Cr3GaC (Pm-3m) | r²SCAN | ħω_p (intraband, unscreened) 3.04 eV | lowest plasmon energy 16.47 eV | solar energy absorption of an opaque layer 51 % | VLT (10 nm film) 22 % | absorptive part ε2 of the interband dielectric function averaged from 800 to 2500 nm 13
La2Ir2Si2B (C2/m) | r²SCAN | ħω_p (intraband, unscreened) 2.62 eV | lowest unscreened intraband plasma energy over electric-field directions 1.74 eV | lowest plasmon energy 14.99 eV | solar energy absorption of an opaque layer 53 % | VLT (10 nm film) 29 % | spectral extent of optical hyperbolicity 0.00 eV
Hf2ZrRu3 (P-3m1) | r²SCAN | ħω_p (intraband, unscreened) 4.12 eV | lowest unscreened intraband plasma energy over electric-field directions 3.99 eV | lowest plasmon energy 12.68 eV | solar energy absorption of an opaque layer 47 % | VLT (10 nm film) 22 % | spectral extent of optical hyperbolicity 0.00 eV
Y3AuGe3 (C2/m) | r²SCAN | ħω_p (intraband, unscreened) 2.01 eV | lowest unscreened intraband plasma energy over electric-field directions 1.75 eV | lowest plasmon energy 14.74 eV | solar energy absorption of an opaque layer 49 % | VLT (10 nm film) 25 % | spectral extent of optical hyperbolicity 0.00 eV